With DFT (PBEsol), we obtain for monolayer Al2S2Se in the α-In2Se3 structure with atomic sequence S–Al–S–Al–Se from bottom to top (uniform P reversal, clamped lattice, polar form defined by the fourfold metal at the bottom) (remark: not checked against measurements) a polar-to-reversed switching barrier of 128.85 meV per 5-atom cell and a reversed-to-polar switching barrier of 71.94 meV per 5-atom cell.